Computed values

K5PdAuO2 (P4/mmm) | r2SCAN+rVV10 shifted to the HSE06 gap | refractive index extrapolated to infinite wavelength 2.20 | optical permittivity ε_opt 4.85 | n(589 nm) 2.17 | birefringence Δn at long wavelengths 0.004 | 589 nm birefringence 0.085 | energy at which direct absorption first reaches 1 per micrometre 1.10 eV
K2CuRhCl6 (Fm-3m) | r2SCAN shifted to the HSE06 gap | refractive index extrapolated to infinite wavelength 2.44 | optical permittivity ε_opt 5.93 | n(589 nm) 3.07 | energy at which direct absorption first reaches 1 per micrometre 2.36 eV | theoretical absorption onset relative to the band gap 0.90 eV | energy at which direct absorption first reaches 10 per micrometre 2.43 eV
KBiPdCl6 (P312) | r2SCAN+rVV10 shifted to the HSE06 gap | refractive index extrapolated to infinite wavelength 1.90 | optical permittivity ε_opt 3.60 | n(589 nm) 1.96 | birefringence Δn at long wavelengths 0.055 | 589 nm birefringence 0.070 | energy at which direct absorption first reaches 1 per micrometre 2.76 eV
Rb2BaFeO4 (I-4) | r2SCAN+U shifted to the HSE06 gap | refractive index extrapolated to infinite wavelength 1.86 | optical permittivity ε_opt 3.47 | n(589 nm) 1.94 | birefringence Δn at long wavelengths 0.190 | 589 nm birefringence 0.241 | reciprocal dispersive power 11